DFT results

Within HSE06, Sb migration by the interstitial mechanism in GaP (zinc-blende, charge +1) is found to have a migration energy for three-dimensional diffusion of 1.25 eV.

The P vacancy (V_P) in CdInPSe in R3m, #160 was studied in HSE06 (remark: further charges may be stable), where its (3+/+) level relative to the valence band maximum equals 0.53 eV, its (3+/+) level's depth below the conduction band minimum equals 0.83 eV, its (+/-) level relative to the valence band maximum equals 1.07 eV and its (+/-) level's depth below the conduction band minimum equals 0.29 eV.

A statistically disordered mixed crystal of Cd0.5Mg0.5GeAs2 in I-42d, #122 was studied in r2SCAN+rVV10, where its mean nearest-neighbour Cd–As distance equals 2.64 angstrom and its mean nearest-neighbour Mg–As distance equals 2.60 angstrom.

Within r²SCAN, a random alloy of Ni1.5Ag1.5Pt in Pm-3m is found to have a formation energy per atom of 0.1 eV/atom.

A (111)-oriented surface of MoO4Ta in Cmmm, #65 (outermost layer 2 O, subsurface TaMo, from the bulk band edges) was studied in r2SCAN+U, where its ionization energy equals 5.4 eV.

An electron trapped by its own lattice distortion in ordered Mg0.2Cd0.8S in R3m, #160 was studied in r2SCAN+rVV10 (remark: no self-trapped carrier was found), where its polaron stabilization energy equals 0.00 eV.

Within r²SCAN, a (100)-oriented surface of AuPt2Sc3 in P4/mmm, #123 (outermost layer 3 Sc, subsurface Pt2Au) is found to have a vacuum work function of 3.6 eV.

Ba vacancy in BaPr2Sc2O7 in P42/mnm was studied in r2SCAN with HSE06 band edges (remark: further charges may be stable), where its zero-phonon line (ZPL) for electron capture at q = -1 equals 4.11 eV, its structural relaxation energy after a defect of charge -1 captures an electron equals 1.12 eV, its mean phonon energy Eph for capture of an electron by the -1 charge state equals 51 meV, its lower bound on the Huang–Rhys factor S for electron capture in charge state -1 equals 22.0, its classical CC-diagram barrier to nonradiative electron trapping by a defect of charge -1 equals 1.99 eV and its photoluminescence peak energy for radiative recombination of a conduction-band electron with the defect in charge state -1 equals 2.99 eV.

The Ta–N complex (Ta_W–N_Se) in 2H-Se2W in P63/mmc, #194 was studied in HSE06, where its acceptor ionization energy (0/-) equals 0.35 eV, its (0/-) level's depth below the conduction band minimum equals 1.09 eV, its (-/2-) level relative to the valence band maximum equals 0.85 eV and its (-/2-) level's depth below the conduction band minimum equals 0.60 eV.

Within r2SCAN with HSE06 band edges, Mg on Na's site in Na3AsS3 in P213 (site 4a at 0.82 0.82 0.82, in the growth that favours it most) (remark: further charges may be stable) is found to have a defect formation energy at mid-gap of 0.96 eV.

Within r²SCAN, a statistically disordered mixed crystal of Cu2Cd0.667Zn0.333GeSe4 in I-42m, #121 is found to have a ΔH_mix of 1.5 meV atom⁻¹, a symmetric Margules parameter W of 0.054 eV per shared site, a ρ of 5.61 g cm⁻³ and a volume expansion relative to Vegard's rule of 0.0 %.

Within r2SCAN+rVV10, the neutral Se vacancy (V_Se) in ordered GeTe0.25Se0.75 in R3m, #160 (Se-rich) is found to have a formation energy of 1.9 eV.